{"formula": "chlorine-on-oxygen substitutional defect in InGaZnO₄ (amorphous, 270 K/ps cooling)", "case": "at EF = E_CBM, against ½Cl₂ and ½O₂", "xc": "r2SCAN", "remark": "a learned potential made the glass; not checked against measurements; some of its traps are shallow in r2SCAN, and may ionise in a larger cell", "standard deviation over sites of the formation energy (charge -1) [eV]": 0.82}
{"formula": "oxygen interstitial defect in amorphous In-Ga-Zn oxide of metal composition In:Ga:Zn = 1:2:1", "case": "electron chemical potential at the CBM, ½O₂ as the reservoir", "xc": "HISS", "remark": "a learned potential made the glass; not checked against measurements, and a related check on crystals missed", "standard deviation over sites of the formation energy (charge 0) [eV]": 0.23, "standard deviation over sites of the formation energy (charge -2) [eV]": 0.39}
{"formula": "Cl on O's site in amorphous In-Ga oxide (In:Ga = 1:2)", "case": "Fermi level at the conduction band minimum, against ½Cl2 and ½O2", "xc": "HISS", "remark": "a learned potential made the glass; not checked against measurements; some of its traps are shallow in r2SCAN, and may ionise in a larger cell", "standard deviation over sites of the formation energy (charge -1) [eV]": 0.68}
{"formula": "substitutional F on the O site in amorphous In-Zn-O (In:Zn = 1:2)", "case": "at EF = E_CBM, against ½F₂ and ½O₂", "xc": "HSE06 (relaxed in HSE06)", "remark": "a learned potential made the glass; not checked against measurements; some sites trap no further electrons", "standard deviation over sites of the formation energy (charge +1) [eV]": 0.29}
{"formula": "fluorine interstitial defect in amorphous In-Ga-Zn oxide of metal composition In:Ga:Zn = 2:1:3", "case": "electron chemical potential at the CBM, ½F₂ as the reservoir", "xc": "DD-PBE0", "remark": "a learned potential made the glass; not checked against measurements", "standard deviation over sites of the formation energy (charge -1) [eV]": 0.23}
{"formula": "fluorine interstitial defect in amorphous In-Ga-Zn oxide of metal composition In:Ga:Zn = 4:1:1", "case": "electron chemical potential at the CBM, ½F₂ as the reservoir", "xc": "HSE06 (relaxed in HSE06)", "remark": "a learned potential made the glass; not checked against measurements", "standard deviation over sites of the formation energy (charge -1) [eV]": 0.24}
{"formula": "N occupying the oxygen site in amorphous 3:2:1 In-Ga-Zn oxide", "case": "at EF = E_CBM, against ½N₂ and ½O₂", "xc": "DD-PBE0", "remark": "a learned potential made the glass; not checked against measurements, and a related check on crystals missed; a single hole may be bound too weakly", "standard deviation over sites of the formation energy (charge 0) [eV]": 0.23}
{"formula": "chlorine-on-oxygen substitutional defect in In₂O₃ (amorphous)", "case": "at EF = E_CBM, against ½Cl₂ and ½O₂", "xc": "HSE06", "remark": "a learned potential made the glass; not checked against measurements; some sites trap no further electrons", "standard deviation over sites of the formation energy (charge +1) [eV]": 0.51}
{"formula": "fluorine interstitial defect in amorphous In-Ga-Zn oxide of metal composition In:Ga:Zn = 2:1:1", "case": "electron chemical potential at the CBM, ½F₂ as the reservoir", "xc": "HSE06 (relaxed in HSE06)", "remark": "a learned potential made the glass; not checked against measurements", "standard deviation over sites of the formation energy (charge -1) [eV]": 0.18}
{"formula": "one H atom captured in an O vacancy in a-InGaZnO_x (In:Ga:Zn = 1:3:6)", "case": "at EF = E_CBM, against ½O₂ and ½H₂", "xc": "HSE06", "remark": "a learned potential made the glass; not checked against measurements; some of its traps are shallow in r2SCAN, and may ionise in a larger cell", "standard deviation over sites of the formation energy (charge -1) [eV]": 0.34}
{"formula": "Cl occupying the oxygen site in amorphous 5:1:6 In-Ga-Zn oxide", "case": "at EF = E_CBM, against ½Cl₂ and ½O₂", "xc": "HISS", "remark": "a learned potential made the glass; not checked against measurements; the sites that gave a value needn't be typical; some sites trap no further electrons; some of its traps are shallow in r2SCAN, and may ionise in a larger cell", "standard deviation over sites of the formation energy (charge -1) [eV]": 0.63}
{"formula": "hydrogen interstitial defect in amorphous In-Ga-Zn oxide of metal composition In:Ga:Zn = 1:1:2", "case": "electron chemical potential at the CBM, ½H₂ as the reservoir", "xc": "r2SCAN", "remark": "a learned potential made the glass; not checked against measurements", "standard deviation over sites of the formation energy (charge +1) [eV]": 0.21, "standard deviation over sites of the formation energy (charge -1, counting only the hydride at -1) [eV]": 0.26}
{"formula": "O-vacancy defect in a-In-Ga-Zn-O of metal composition In:Ga:Zn = 10:1:1 (atomic)", "case": "electron chemical potential at the CBM, ½O₂ as the reservoir", "xc": "DD-PBE0", "remark": "a learned potential made the glass; not checked against measurements; some of its traps are shallow in r2SCAN, and may ionise in a larger cell", "standard deviation over sites of the formation energy (charge 0) [eV]": 0.44}
{"formula": "interstitial O in non-crystalline In-Zn oxide of metal ratio In:Zn = 1:3", "case": "electron chemical potential at the CBM, ½O₂ as the reservoir", "xc": "HSE06 (relaxed in HSE06)", "remark": "a learned potential made the glass; not checked against measurements, and a related check on crystals missed", "standard deviation over sites of the formation energy (charge 0) [eV]": 0.13, "standard deviation over sites of the formation energy (charge -1) [eV]": 0.25, "standard deviation over sites of the formation energy (charge -2) [eV]": 0.26}
{"formula": "an O vacancy holding one H in amorphous In-Zn oxide (In:Zn = 5:1)", "case": "Fermi level at the conduction band minimum, against ½O2 and ½H2", "xc": "HISS", "remark": "a learned potential made the glass; not checked against measurements; some of its traps are shallow in r2SCAN, and may ionise in a larger cell", "standard deviation over sites of the formation energy (charge -1) [eV]": 0.65}
{"formula": "O vacancy with one H inside, in amorphous InGaO (cation ratio In:Ga = 2:1)", "case": "at EF = E_CBM, against ½O₂ and ½H₂", "xc": "HISS", "remark": "a learned potential made the glass; not checked against measurements", "standard deviation over sites of the formation energy (charge +1) [eV]": 0.40}
{"formula": "O vacancy with one H inside, in amorphous InGaO (cation ratio In:Ga = 1:1)", "case": "at EF = E_CBM, against ½O₂ and ½H₂", "xc": "r2SCAN", "remark": "a learned potential made the glass; not checked against measurements", "standard deviation over sites of the formation energy (charge +1) [eV]": 0.37}
{"formula": "F occupying the oxygen site in amorphous 2:3:1 In-Ga-Zn oxide", "case": "at EF = E_CBM, against ½F₂ and ½O₂", "xc": "DD-PBE0", "remark": "a learned potential made the glass; not checked against measurements; some of its traps are shallow in r2SCAN, and may ionise in a larger cell", "standard deviation over sites of the formation energy (charge -1) [eV]": 0.70}
{"formula": "substitutional F on the O site in amorphous In-Ga-O (In:Ga = 3:1)", "case": "at EF = E_CBM, against ½F₂ and ½O₂", "xc": "DD-PBE0", "remark": "a learned potential made the glass; not checked against measurements; some sites trap no further electrons", "standard deviation over sites of the formation energy (charge +1) [eV]": 0.40}
{"formula": "interstitial H in non-crystalline In-Zn oxide of metal ratio In:Zn = 1:1", "case": "electron chemical potential at the CBM, ½H₂ as the reservoir", "xc": "HISS", "remark": "a learned potential made the glass; not checked against measurements", "standard deviation over sites of the formation energy (charge +1) [eV]": 0.23}
{"formula": "interstitial O in amorphous In-Ga-Zn oxide (In:Ga:Zn = 4:2:3)", "case": "Fermi level at the conduction band minimum, against ½O2", "xc": "HISS", "remark": "a learned potential made the glass; not checked against measurements, and a related check on crystals missed", "standard deviation over sites of the formation energy (charge 0) [eV]": 0.23, "standard deviation over sites of the formation energy (charge -2) [eV]": 0.59}
{"formula": "N occupying the oxygen site in amorphous 1:4:1 In-Ga-Zn oxide", "case": "at EF = E_CBM, against ½N₂ and ½O₂", "xc": "r2SCAN", "remark": "a learned potential made the glass; not checked against measurements, and a related check on crystals missed", "standard deviation over sites of the formation energy (charge +1) [eV]": 0.40, "standard deviation over sites of the formation energy (charge -1) [eV]": 0.28}
{"formula": "one H atom captured in an O vacancy in a-InGaZnO_x (In:Ga:Zn = 2:1:2)", "case": "at EF = E_CBM, against ½O₂ and ½H₂", "xc": "HSE06 (relaxed in HSE06)", "remark": "a learned potential made the glass; not checked against measurements; some of its traps are shallow in r2SCAN, and may ionise in a larger cell", "standard deviation over sites of the formation energy (charge -1) [eV]": 0.49}
{"formula": "N occupying the oxygen site in amorphous 5:1:3 In-Ga-Zn oxide", "case": "at EF = E_CBM, against ½N₂ and ½O₂", "xc": "HISS", "remark": "a learned potential made the glass; not checked against measurements, and a related check on crystals missed", "standard deviation over sites of the formation energy (charge +1) [eV]": 0.47, "standard deviation over sites of the formation energy (charge -1) [eV]": 0.44}
{"formula": "Cl on O's site in amorphous In-Zn oxide (In:Zn = 2:1)", "case": "Fermi level at the conduction band minimum, against ½Cl2 and ½O2", "xc": "HISS", "remark": "a learned potential made the glass; not checked against measurements; some sites trap no further electrons", "standard deviation over sites of the formation energy (charge +1) [eV]": 0.41}
{"formula": "hydrogen interstitial defect in amorphous In-Ga-Zn oxide of metal composition In:Ga:Zn = 3:1:1", "case": "electron chemical potential at the CBM, ½H₂ as the reservoir", "xc": "r2SCAN", "remark": "a learned potential made the glass; not checked against measurements", "standard deviation over sites of the formation energy (charge +1) [eV]": 0.21, "standard deviation over sites of the formation energy (charge -1, counting only the hydride at -1) [eV]": 0.25}